regular Hf-O bond near the boundary between an amorphous HfO2 layer and its amorphous SiO2 underlayer (model 2), 0.9 Å into the amorphous HfO2 from interface 1, total charge 0, reaction: among the atoms of Hf-O + H2, a step that breaks Hf-O and H-H and forms Hf-O, Hf-H, Hf-O and O-H
functional: HSE
remark: one path at one site in one model; may include a change elsewhere in the stack; the end differs between HSE06 and r2SCAN; not checked against measurements
energy difference between final and initial states, E_f − E_i: 0.04 eV

a Ga dangling bond (backed by two As and one O) near the interface of Al2O3 on Ga-terminated GaAs(001), 0.8 Å into the GaAs from interface 1, the upper cation-terminated (001) face of GaAs against Al2O3, total charge 0, reaction: among the atoms of Ga-H + HF, a step that breaks Ga-H, Al-O, Al-O, O-Al and F-H and forms Ga-O, O-Al, O-Al, Al-F, Al-F, Al-O, Al-O and H-H
functional: RPBE
remark: one path at one site in one model; the start is hardly a minimum; the products have a lower arrangement; not checked against measurements
energy difference between final and initial states, E_f − E_i: -1.22 eV

near-interface As dangling bond back-bonded to one Al, one Ga and one In in Al2O3/As-terminated In0.5Ga0.5As(001), 1.0 Å into the In0.5Ga0.5As from interface 2, the lower As-terminated (001) face of In0.5Ga0.5As against Al2O3, total charge 0, reaction: As-H + HCl → As-Cl + H2
functional: r²SCAN
remark: one path at one site in one model; an end point may not be fully relaxed; the path dips below its end; not checked against measurements
energy difference between final and initial states, E_f − E_i: -0.68 eV

a regular Si-N bond near the interface of nitrided SiO2 on the polar faces of 4H-SiC, 0.3 Å into the amorphous SiO2 from interface 1, the Si face, (0001), of 4H-SiC against nitrided SiO2, total charge 0, reaction: Si-N + HF → Si-F + H-N
functional: r2SCAN+rVV10
remark: one path at one site in one model; an end point may not be fully relaxed; the path dips below its start; not checked against measurements
energy difference between final and initial states, E_f − E_i: 0.41 eV